Calculated properties

| Compound | Case | Method | Remark | Result |
|---|---|---|---|---|
| a-In–Ga–Zn–O with cation ratio In:Ga:Zn = 1:1:4 | O atom (bonded to 2 In and 2 Zn; 3.44 Å from the defect) at an O vacancy holding one H (charge -1; as H on metal; the missing O was bonded to 1 In and 2 Zn; nearest metals Zn at 1.6 Å, Zn at 1.8 Å, In at 1.8 Å, Zn at 2.8 Å and In at 2.9 Å) | r²SCAN | not checked against measurements; a learned potential made the glass; metals trap two of the electrons, and in HSE06 such forms are almost never as stable as charge +1; without the cell's charged background, about 0.2 eV higher per unit of positive charge; with the core hole its sign may differ | initial-state O 1s binding energy relative to the average for oxygen in the defect-free film -0.37 eV; initial-state O 1s core-level binding energy shift relative to the same atom in the defect-free structure -0.03 eV |
| amorphous In-Zn oxide (In:Zn = 1:5) | O atom (bonded to 1 In and 3 Zn; 3.79 Å from the defect) at interstitial H (charge -1; as a hydroxyl; nearest metals Zn at 2.5 Å, Zn at 2.5 Å, Zn at 2.5 Å, Zn at 2.6 Å and Zn at 3.1 Å) | r²SCAN | not checked against measurements; a learned potential made the glass; it may ionize in a larger cell; metals trap two of the electrons, and in HSE06 such forms are almost never as stable as charge +1; without the cell's charged background, about 0.2 eV higher per unit of positive charge; with the core hole its sign may differ | initial-state O 1s binding energy relative to the average for oxygen in the defect-free film -0.50 eV; initial-state O 1s core-level binding energy shift relative to the same atom in the defect-free structure -0.08 eV |
| amorphous In-Zn oxide (In:Zn = 2:1) | O atom (neighbours Zn at 2.02 Å (which has 4 O), In at 2.15 Å (6 O), Zn at 2.16 Å (4 O), In at 2.26 Å (6 O); 3.03 Å from the defect) at interstitial H (charge -1; as H on metal; nearest metals Zn at 1.6 Å, Zn at 2.2 Å, Zn at 2.7 Å, In at 2.8 Å and Zn at 3.0 Å) | r²SCAN | not checked against measurements; a learned potential made the glass; usually not the lowest form at this charge; includes a lasting rearrangement of the glass; without the cell's charged background, about 0.2 eV higher per unit of positive charge; with the core hole its sign may differ | initial-state O 1s binding energy relative to the average for oxygen in the defect-free film -0.10 eV; initial-state O 1s core-level binding energy shift relative to the same atom in the defect-free structure -0.27 eV |
| amorphous In-Ga-Zn oxide (In:Ga:Zn = 1:1:2) | O atom (bonded to 2 Ga and 1 Zn; 3.10 Å from the defect) at an O vacancy with one H 3.7 Å away (charge -1; as H on metal; the missing O was bonded to 2 Ga and 1 Zn; the metals nearest to the vacant site are Zn at 1.4 Å, In at 1.9 Å, Zn at 2.3 Å, Ga at 3.0 Å and Zn at 3.3 Å) | r²SCAN | not checked against measurements; a learned potential made the glass; metals trap two of the electrons, and in HSE06 such forms are almost never as stable as charge +1; without the cell's charged background, about 0.2 eV higher per unit of positive charge; with the core hole its sign may differ | initial-state O 1s binding energy relative to the average for oxygen in the defect-free film 0.22 eV; initial-state O 1s core-level binding energy shift relative to the same atom in the defect-free structure -0.10 eV |
| a-In–Ga–Zn–O with cation ratio In:Ga:Zn = 1:4:1 | O atom (bonded to 1 In, 1 Ga and 1 Zn; 2.58 Å from the defect) at interstitial H (charge -1; as H on metal; nearest metals Ga at 1.6 Å, Zn at 2.7 Å, Ga at 3.1 Å, Ga at 3.2 Å and Zn at 3.3 Å) | r²SCAN | not checked against measurements; a learned potential made the glass; usually not the lowest form at this charge; without the cell's charged background, about 0.2 eV higher per unit of positive charge; with the core hole its sign may differ | initial-state O 1s binding energy relative to the average for oxygen in the defect-free film -0.18 eV; initial-state O 1s core-level binding energy shift relative to the same atom in the defect-free structure 0.01 eV |
| amorphous InZnO_x (In/Zn = 1/3) | O atom (bonded to 1 In and 3 Zn; 3.24 Å from the defect) at an O vacancy with one H 3.4 Å away (charge -1; as H on metal; the missing O was bonded to 4 Zn; the metals nearest to the vacant site are In at 1.8 Å, Zn at 1.9 Å, Zn at 1.9 Å, Zn at 2.7 Å and Zn at 3.1 Å) | r²SCAN | not checked against measurements; a learned potential made the glass; it may ionize in a larger cell; metals trap two of the electrons, and in HSE06 such forms are almost never as stable as charge +1; without the cell's charged background, about 0.2 eV higher per unit of positive charge; with the core hole its sign may differ | initial-state O 1s binding energy relative to the average for oxygen in the defect-free film 0.20 eV; initial-state O 1s core-level binding energy shift relative to the same atom in the defect-free structure -0.01 eV |
| amorphous InGaZnO4 (cooled at 270 K/ps) | O atom (bonded to 1 In, 1 Ga and 1 Zn; 3.38 Å from the defect) at interstitial H (charge -1; as a hydroxyl; nearest metals In at 2.4 Å, In at 2.6 Å, Zn at 2.6 Å, Zn at 2.8 Å and Ga at 2.9 Å) | r²SCAN | not checked against measurements; a learned potential made the glass; it may ionize in a larger cell; metals trap two of the electrons, and in HSE06 such forms are almost never as stable as charge +1; includes a lasting rearrangement of the glass; without the cell's charged background, about 0.2 eV higher per unit of positive charge; with the core hole its sign may differ | initial-state O 1s binding energy relative to the average for oxygen in the defect-free film -0.18 eV; initial-state O 1s core-level binding energy shift relative to the same atom in the defect-free structure 0.30 eV |
| amorphous InZnO_x (In/Zn = 1/1) | O atom (bonded to 2 In and 1 Zn; 3.85 Å from the defect) at an O vacancy (charge +2; the missing O was bonded to 1 In and 2 Zn; nearest metals Zn at 2.0 Å, Zn at 2.1 Å, In at 2.2 Å, Zn at 3.4 Å and Zn at 3.6 Å) | r²SCAN | not checked against measurements; a learned potential made the glass; without the cell's charged background, about 0.2 eV higher per unit of positive charge; with the core hole its sign may differ | initial-state O 1s binding energy relative to the average for oxygen in the defect-free film -0.07 eV; initial-state O 1s core-level binding energy shift relative to the same atom in the defect-free structure 0.17 eV |
| amorphous form of Ga2O3 | O atom (bonded to 3 Ga; 1.44 Å from the defect) at an O vacancy (charge 0; the missing O was bonded to 4 Ga; nearest metals Ga at 2.0 Å, Ga at 2.1 Å, Ga at 2.3 Å, Ga at 2.3 Å and Ga at 3.1 Å) | r²SCAN | not checked against measurements; a learned potential made the glass; with the core hole its sign may differ | initial-state O 1s binding energy relative to the average for oxygen in the defect-free film -0.47 eV; initial-state O 1s core-level binding energy shift relative to the same atom in the defect-free structure -0.75 eV |
| amorphous GaZnO_x (Ga/Zn = 1/2) | O atom (bonded to 1 Ga and 2 Zn; 3.10 Å from the defect) at an O vacancy holding two H (charge +2; as one H on metal and a hydroxyl; the missing O was bonded to 1 Ga and 3 Zn; nearest metals Zn at 1.7 Å, Zn at 2.0 Å, Zn at 2.9 Å, Ga at 3.0 Å and Zn at 3.1 Å) | r²SCAN | not checked against measurements; a learned potential made the glass; includes a lasting rearrangement of the glass; without the cell's charged background, about 0.2 eV higher per unit of positive charge; with the core hole its sign may differ | initial-state O 1s binding energy relative to the average for oxygen in the defect-free film -0.36 eV; initial-state O 1s core-level binding energy shift relative to the same atom in the defect-free structure -0.07 eV |
| a-In–Ga–Zn–O with cation ratio In:Ga:Zn = 1:3:6 | O atom (neighbours Ga at 1.80 Å (which has 4 O), Zn at 1.89 Å (4 O), Zn at 1.95 Å (4 O)), defect-free, quenched sample 8 | r²SCAN | not checked against measurements; a learned potential made the glass | initial-state O 1s binding energy relative to the average for oxygen in the defect-free film -0.48 eV |
| amorphous InGaO_x (In/Ga = 1/5) | O atom (neighbours Ga at 1.86 Å (which has 4 O), Ga at 1.91 Å (5 O), In at 2.14 Å (6 O); 3.73 Å from the defect) at an O vacancy (charge +2; the missing O was bonded to 1 In and 2 Ga; nearest metals Ga at 2.5 Å, In at 2.7 Å, In at 3.4 Å, Ga at 3.6 Å and Ga at 3.7 Å) | r²SCAN | not checked against measurements; a learned potential made the glass; includes a lasting rearrangement of the glass; without the cell's charged background, about 0.2 eV higher per unit of positive charge; with the core hole its sign may differ | initial-state O 1s binding energy relative to the average for oxygen in the defect-free film -0.37 eV; initial-state O 1s core-level binding energy shift relative to the same atom in the defect-free structure -0.60 eV |
| amorphous In-Ga-Zn oxide (In:Ga:Zn = 5:1:6) | O atom (bonded to 2 In and 2 Zn; 3.92 Å from the defect) at interstitial H (charge -1; as H on metal; nearest metals Zn at 1.7 Å, In at 1.9 Å, Zn at 2.2 Å, Zn at 3.3 Å and In at 3.5 Å) | r²SCAN | not checked against measurements; a learned potential made the glass; usually not the lowest form at this charge; without the cell's charged background, about 0.2 eV higher per unit of positive charge; with the core hole its sign may differ | initial-state O 1s binding energy relative to the average for oxygen in the defect-free film -0.01 eV; initial-state O 1s core-level binding energy shift relative to the same atom in the defect-free structure -0.05 eV |
| amorphous InGaO_x (In/Ga = 1/2) | O atom (neighbours Ga at 1.81 Å (which has 4 O), Ga at 1.85 Å (4 O), In at 2.15 Å (6 O); 3.62 Å from the defect) at an O vacancy with one H 2.7 Å away (charge -1; as H on metal; the missing O was bonded to 1 In and 2 Ga; the metals nearest to the vacant site are Ga at 0.8 Å, In at 2.3 Å, Ga at 2.8 Å, Ga at 3.2 Å and Ga at 3.5 Å) | r²SCAN | not checked against measurements; a learned potential made the glass; metals trap two of the electrons, and in HSE06 such forms are almost never as stable as charge +1; without the cell's charged background, about 0.2 eV higher per unit of positive charge; with the core hole its sign may differ | initial-state O 1s binding energy relative to the average for oxygen in the defect-free film -0.48 eV; initial-state O 1s core-level binding energy shift relative to the same atom in the defect-free structure -1.06 eV |
| amorphous In-Ga-Zn oxide (In:Ga:Zn = 2:1:3) | O atom (bonded to 1 In, 1 Ga and 2 Zn; 2.60 Å from the defect) at interstitial H (charge +1; as a hydroxyl; nearest metals Ga at 2.4 Å, Zn at 2.6 Å, Zn at 2.7 Å, In at 2.7 Å and Ga at 3.0 Å) | r²SCAN | not checked against measurements; a learned potential made the glass; without the cell's charged background, about 0.2 eV higher per unit of positive charge; with the core hole its sign may differ | initial-state O 1s binding energy relative to the average for oxygen in the defect-free film 0.27 eV; initial-state O 1s core-level binding energy shift relative to the same atom in the defect-free structure 0.09 eV |
| amorphous InGaO_x (In/Ga = 2/1) | O atom (bonded to 3 In; 3.27 Å from the defect) at interstitial H (charge -1; as H on metal; nearest metals Ga at 1.6 Å, In at 2.1 Å, In at 2.6 Å, In at 3.2 Å and In at 3.5 Å) | r²SCAN | not checked against measurements; a learned potential made the glass; usually not the lowest form at this charge; without the cell's charged background, about 0.2 eV higher per unit of positive charge; with the core hole its sign may differ | initial-state O 1s binding energy relative to the average for oxygen in the defect-free film -0.07 eV; initial-state O 1s core-level binding energy shift relative to the same atom in the defect-free structure 0.03 eV |
| amorphous In-Ga oxide (In:Ga = 3:1) | O atom (bonded to 3 In and 1 Ga; 3.99 Å from the defect) at interstitial H (charge +1; as a hydroxyl; nearest metals Ga at 2.2 Å, In at 2.6 Å, In at 2.6 Å, In at 2.7 Å and In at 2.7 Å) | r²SCAN | not checked against measurements; a learned potential made the glass; without the cell's charged background, about 0.2 eV higher per unit of positive charge; with the core hole its sign may differ | initial-state O 1s binding energy relative to the average for oxygen in the defect-free film 0.17 eV; initial-state O 1s core-level binding energy shift relative to the same atom in the defect-free structure 0.31 eV |
| a-In–Ga–Zn–O with cation ratio In:Ga:Zn = 4:2:3 | O atom (bonded to 2 In and 1 Ga; 3.71 Å from the defect) at an O vacancy (charge 0; the missing O was bonded to 1 In, 1 Ga and 2 Zn; nearest metals Ga at 1.5 Å, Zn at 1.7 Å, Zn at 2.1 Å, In at 2.4 Å and Zn at 3.4 Å) | r²SCAN | not checked against measurements; a learned potential made the glass; with the core hole its sign may differ | initial-state O 1s binding energy relative to the average for oxygen in the defect-free film -0.28 eV; initial-state O 1s core-level binding energy shift relative to the same atom in the defect-free structure -0.08 eV |
| amorphous GaZnO_x (Ga/Zn = 5/1) | O atom (neighbours Ga at 1.81 Å (which has 4 O), Ga at 1.82 Å (4 O), Zn at 2.07 Å (4 O); 3.41 Å from the defect) at an O vacancy (charge 0; the missing O was bonded to 2 Ga and 1 Zn; nearest metals Ga at 1.2 Å, Ga at 1.6 Å, Zn at 2.5 Å, Ga at 3.1 Å and Ga at 3.3 Å) | r²SCAN | not checked against measurements; a learned potential made the glass; with the core hole its sign may differ | initial-state O 1s binding energy relative to the average for oxygen in the defect-free film -0.39 eV; initial-state O 1s core-level binding energy shift relative to the same atom in the defect-free structure -0.30 eV |
| amorphous In-Ga-Zn oxide (In:Ga:Zn = 3:2:1) | O atom (bonded to 2 In, 1 Ga and 1 Zn; 3.26 Å from the defect) at an O vacancy (charge 0; the missing O was bonded to 3 In and 1 Ga; nearest metals Ga at 1.6 Å, In at 2.0 Å, In at 2.6 Å, In at 2.6 Å and In at 3.6 Å) | r²SCAN | not checked against measurements; a learned potential made the glass; with the core hole its sign may differ | initial-state O 1s binding energy relative to the average for oxygen in the defect-free film -0.10 eV; initial-state O 1s core-level binding energy shift relative to the same atom in the defect-free structure -0.23 eV |
| amorphous InZnO_x (In/Zn = 5/1) | O atom (bonded to 4 In; 3.84 Å from the defect) at an O vacancy holding one H (charge -1; as H on metal; the missing O was bonded to 4 In; nearest metals In at 1.9 Å, In at 2.0 Å, In at 2.3 Å, In at 2.9 Å and Zn at 3.7 Å) | r²SCAN | not checked against measurements; a learned potential made the glass; it may ionize in a larger cell; metals trap two of the electrons, and in HSE06 such forms are almost never as stable as charge +1; without the cell's charged background, about 0.2 eV higher per unit of positive charge; with the core hole its sign may differ | initial-state O 1s binding energy relative to the average for oxygen in the defect-free film -0.10 eV; initial-state O 1s core-level binding energy shift relative to the same atom in the defect-free structure -0.15 eV |
| a-In–Ga–Zn–O with cation ratio In:Ga:Zn = 5:1:3 | O atom (bonded to 2 In and 2 Zn; 3.18 Å from the defect) at an O vacancy (charge +2; the missing O was bonded to 2 In and 2 Zn; nearest metals Zn at 2.4 Å, In at 2.6 Å, Zn at 2.6 Å, In at 2.7 Å and In at 3.3 Å) | r²SCAN | not checked against measurements; a learned potential made the glass; includes a lasting rearrangement of the glass; without the cell's charged background, about 0.2 eV higher per unit of positive charge; with the core hole its sign may differ | initial-state O 1s binding energy relative to the average for oxygen in the defect-free film 0.14 eV; initial-state O 1s core-level binding energy shift relative to the same atom in the defect-free structure 0.28 eV |
| amorphous GaZnO_x (Ga/Zn = 2/1) | O atom (of a hydroxyl; neighbours Ga at 1.89 Å (which has 4 O), Zn at 2.03 Å (4 O), Zn at 2.35 Å (3 O); H at 1.002 Å; 1.0 Å from the defect) at interstitial H (charge -1; as a hydroxyl; nearest metals Ga at 2.5 Å, Zn at 2.5 Å, Zn at 2.5 Å, Zn at 2.6 Å and Ga at 2.7 Å) | r²SCAN | not checked against measurements; a learned potential made the glass; metals trap two of the electrons; includes a lasting rearrangement of the glass; without the cell's charged background, about 0.2 eV higher per unit of positive charge; with the core hole its sign may differ | initial-state O 1s binding energy relative to the average for oxygen in the defect-free film 1.08 eV; initial-state O 1s core-level binding energy shift relative to the same atom in the defect-free structure 1.40 eV |
| amorphous GaZnO_x (Ga/Zn = 1/5) | O atom (bonded to 1 Ga and 3 Zn; to 1 Ga and 2 Zn without the defect; 2.94 Å from the defect) at an O vacancy (charge 0; the missing O was bonded to 1 Ga and 3 Zn; nearest metals Ga at 1.4 Å, Zn at 1.7 Å, Zn at 2.0 Å, Zn at 2.3 Å and Zn at 3.4 Å) | r²SCAN | not checked against measurements; a learned potential made the glass; with the core hole its sign may differ | initial-state O 1s binding energy relative to the average for oxygen in the defect-free film 0.27 eV; initial-state O 1s core-level binding energy shift relative to the same atom in the defect-free structure 0.47 eV |